DFT results

formula  system  functional  substitution energy [eV]
D024 ZrPt$_{3}$  Ta-on-Zr substitution (site 2 of 2), 1 in 8  DFT-PBEsol  1.73